DFT results

Ce-doped Zn$_2$SnO$_4$ (P$_{4122}$), 12.5% Ce_Zn, 3.1×10²¹ cm⁻³ (periodic array of neutral dopants, site beside 4 O, at the undoped r2SCAN lattice, no spin-orbit coupling) was studied in TASK on r2SCAN geometries (remark: not checked against measurements), where its mean energy of the second-lowest majority-spin Ce f level in the conduction band (above the valence band edge) equals 4.95 eV, its bottom of the second-lowest majority-spin Ce f level in the conduction band (above the valence band edge) equals 4.78 eV, its top of the second-lowest majority-spin Ce f level in the conduction band (above the valence band edge) equals 4.98 eV, its filling of the second-lowest majority-spin Ce f level in the conduction band equals 0.0 % and its share on Ce of the second-lowest majority-spin Ce f level in the conduction band equals 84 %.